Simulation summary

1. Y5RuCu4 [P4/mmm], (110) surface, 7.2 Å film: MACE-MPA-0 (machine-learned potential) specific surface energy 1.03 J m⁻²
2. Pd2SrBaP2 [P-3m1, no. 164], (11-20)-oriented surface, 6.2 Å thick layer: MACE-MPA-0 (machine-learned potential) specific surface energy 0.91 J m⁻²
3. PdTa8 [I4/mmm, no. 139], (1 0 0)-oriented surface, 4.8 Å thick layer: HISS (remark: doubtful: it includes the strain energy of another functional's geometry) specific surface energy 3.37 J m⁻²
4. Rh2CrTe4 [C2/m, no. 12], (0 0 1)-oriented surface, 11.8 Å thick layer: LDA (remark: doubtful: it includes the strain energy of another functional's geometry) specific surface energy 1.20 J m⁻²